| compound | symmetry | method | result |
|---|---|---|---|
| tetragonal Sc6MgIn | P4/mmm, no. 123 | r²SCAN | net magnetization 0.46 μ_B/atom |
| tetragonal ordered Zr0.75Ti0.25Au | P4mm, no. 99 | r²SCAN | N_4d(EF) of Zr in states/(eV·Zr atom) 0.58; N_3d(EF) of Ti in states/(eV·Ti atom) 0.96; N_5d(EF) of Au in states/(eV·Au atom) 0.048 |
| monoclinic BaBePuN3 | P2_1/m, no. 11 | r²SCAN | N 2p orbital occupancy per atom 4.0; DOS-weighted average of E − EF over occupied N 2p states -2.84 eV |
| CaZrGeO5 | C2/c | r²SCAN | Zr 4d orbital occupancy per atom 1.7; centroid of the occupied Zr 4d PDOS (E_VBM = 0) -2.77 eV; Ge 4s orbital occupancy per atom 0.5; centroid of the occupied Ge 4s PDOS (E_VBM = 0) -6.62 eV; Ge 4p orbital occupancy per atom 1.0; centroid of the occupied Ge 4p PDOS (E_VBM = 0) -3.82 eV |
| monoclinic MnRhZn | Cm, no. 8 | r²SCAN | net magnetization 0.00 μ_B/atom |
| monoclinic Cs2Cu3PuCl12 | C2/m, no. 12 | r2SCAN+U+rVV10 | energy above hull (E_hull) 85 meV per atom; crystallographic density Dx 3.58 g cm⁻³; E_form (SOC) -1.447 eV atom⁻¹ |
| cubic Ca2PtAg | Fm-3m, no. 225 | r²SCAN | small-sphere absorption in water over the 400–700 nm range 31 μm²/μm³; small-sphere absorption in water over the 700–1350 nm range 6.6 μm²/μm³ |
| tetragonal MgZr2TiC | P4/mmm, no. 123 | r²SCAN | position of the reflectivity dip 460 nm; reflectivity at the dip 45 % |